DFT results

Calculations on Sc₅AsSe₄ (Immm) with r²SCAN yield a mean atomic volume of 20 Å³/atom.

Calculations on Hf₄AsN₄Te (P-3m1) with r²SCAN yield a calculated density of 10.27 g/cm³, an atomisation energy per atom of 6.56 eV per atom and an electronic density of states at the Fermi level N(E_F) of 0.15 per eV per atom.